Calculated properties

BiSnBS4(10-1) (P21, no. 4), SnS-terminated, with 2 S beneath | r²SCAN+rVV10 | surface energy: 0.20 J/m2
SrZnAsF(101) (P4/nmm, no. 129), Sr-terminated, with ZnF beneath | DFT (r2SCAN) | surface energy: 0.71 J/m2
YbAg (Pm-3m), (110) surface, ending in YbAg over YbAg | DFT (r2SCAN) | surface energy: 0.82 J/m2
10H-SiC (P3m1), (11-20) surface, ending in SiC over SiC | DFT (r2SCAN) | surface energy: 3.07 J/m2 [experiment: SiC (hexagonal, P63mc): mean surface energy 3 J/m²]